AuCl6CuK2 (I4/mmm, tetragonal); HSE; computed minimum vertical gap between the valence and conduction bands 0.61 eV; computed fundamental gap including spin–orbit effects 0.56 eV; computed lowest direct bandgap including spin-orbit interaction 0.66 eV
AgCl9Mn2Tl3 (P-3m1, trigonal); r2SCAN+U+rVV10; μ0M 0.28 T; P(EF) 100 %
Y2PtGa (P4/mmm); r²SCAN; worst-axis resistivity scaling figure of merit ρ0 × λ 25.1 ×10⁻¹⁶ Ω m²
Br3Cu (P-1, triclinic); r2SCAN+rVV10; average Bader charge of Cu 0.78 e; average Bader charge of Br -0.26 e
LaNi2Sn2 (P4/nmm, tetragonal); r²SCAN; unscreened Drude plasma frequency ħω_p 4.34 eV; minimum principal-axis bare plasma energy ħω_p,min 3.82 eV; lowest volume plasmon energy Ep 13.83 eV; plasmonic quality factor −ε1/ε2 at 633 nm 0.09; opaque-surface solar absorptance α_sol 45 %; daylight transmittance of a 10 nm film 38 %
InTi4 (Immm, orthorhombic); r²SCAN; elastic shear modulus 44.2 GPa; Young's modulus (Y) 117 GPa; Poisson's ratio ν 0.32; calculated density 5.57 g/cm^3; bulk modulus (K) 106 GPa; elastic anisotropy (universal index) 6.0
Zn3MnO4 (I-42m); r2SCAN+U; average volume of zinc atoms by Bader partitioning 10.6 Å3; average volume of manganese atoms by Bader partitioning 11.7 Å3; average volume of oxygen atoms by Bader partitioning 13.5 Å3
Ac2Rb3S6Y (C2/m, monoclinic); r2SCAN+rVV10; hole band mass in a direction inclined at 2° to [100] 1.6 m_0; effective mass of holes in the b direction 1.8 m_0; mh* (2° from c*) 4.9 m_0